First-principles data

Sc4ZrAg3 (P4/mmm) by r2SCAN → net magnetic moment 0.00 μB/atom
EuAl2Ge (Pnma) by r2SCAN → net magnetic moment 0.00 μB/atom
Pu3Zn22 (I41/amd) by r2SCAN → net magnetic moment 0.00 μB/atom
Co2Ir (Pnma) by r2SCAN → net magnetic moment 1.60 μB/atom
RbEuHgSe3 (Cmcm) by r²SCAN+rVV10 → net magnetic moment 0.00 μB/atom
MnOAt2 (C2/m) by r²SCAN+U+rVV10 → net magnetic moment 1.00 μB/atom
Na2TlVBr6 (P1) by r²SCAN+U+rVV10 → net magnetic moment 0.20 μB/atom
RbNaPuS3 (P21/m) by r²SCAN+rVV10 → net magnetic moment 0.67 μB/atom
HfMn3 (P3m1) by r2SCAN → net magnetic moment 0.00 μB/atom
HfMnCo2Ir2Ga2 (P-4m2) by r2SCAN → net magnetic moment 0.65 μB/atom
Sr2MnAu3Sb4 (P-4m2) by r²SCAN+rVV10 → net magnetic moment 0.00 μB/atom
Lu6RuO12 (R-3) by r2SCAN → net magnetic moment 0.11 μB/atom
EuUO3 (Pnma) by r²SCAN+U → net magnetic moment 1.80 μB/atom
Cs2VI2Br4 (I4/mmm) by r²SCAN+U+rVV10 → net magnetic moment 0.11 μB/atom
AgOsF6 (R-3) by r2SCAN → net magnetic moment 0.00 μB/atom
C18H12O14Yb2 (P-1) by r²SCAN+rVV10 → net magnetic moment 0.00 μB/atom
Ru2ZnGe (P4/mmm) by r2SCAN → net magnetic moment 0.16 μB/atom
Ba3PuNb2O9 (P-3m1) by r²SCAN+U → net magnetic moment 0.00 μB/atom
YbMn2Si2 (I4/mmm) by r2SCAN → net magnetic moment 0.00 μB/atom
MnCo4Al3 (Pmmm) by r2SCAN → net magnetic moment 0.58 μB/atom
MgNi2O4 (Pnma) by r²SCAN+U → net magnetic moment 0.29 μB/atom
Co3Ti(PO4)4 (Pm) by r²SCAN+U → net magnetic moment 0.00 μB/atom
WMnRhIr (Pmmm) by r2SCAN → net magnetic moment 0.50 μB/atom
Li3Ni2CoO6 (C2/m) by r²SCAN+U → net magnetic moment 0.00 μB/atom
Na2UGeSe4 (P2/m) by r²SCAN+rVV10 → net magnetic moment 0.00 μB/atom
CrSnO2 (P63/mmc) by r²SCAN+U → net magnetic moment 0.75 μB/atom
V3MnGa2C2 (P3m1) by r2SCAN → net magnetic moment 0.36 μB/atom
CoNiPd6 (P4/mmm) by r2SCAN → net magnetic moment 0.65 μB/atom
Rb3NaCu2Cl8 (C2/m) by r²SCAN+rVV10 → net magnetic moment 0.00 μB/atom
YCr6Ge6 (Amm2) by r2SCAN → net magnetic moment 0.00 μB/atom
ThFe2C2 (I4/mmm) by r2SCAN → net magnetic moment 0.00 μB/atom
La8Ni2Ir (C2/m) by r2SCAN → net magnetic moment 0.08 μB/atom